Calculations on TiSHCl in R3m with PET-OMAD-S (machine-learned potential) (remark: doubtful: it includes the strain energy of another functional's geometry) yield a formation energy of -1.18 eV per atom.

Calculations on InSbSe$_{2}$ in P4/mmm with PBEsol yield a formation energy of -0.27 eV per atom.

Calculations on As$_{2}$S$_{7}$ in P$\bar{1}$ with PET-OMAD-S+D3(BJ) (machine-learned potential) yield a formation energy of -0.04 eV per atom.

With r²SCAN+rVV10+SOC, we obtain for La2Ag2AlInGa4 in Pmm2 a formation energy of -0.53 eV per atom.